With hybrid DFT (HSE06), we obtain for CoAsO4 (space group C2/m, no. 12) a calculated band gap of 4.2 eV.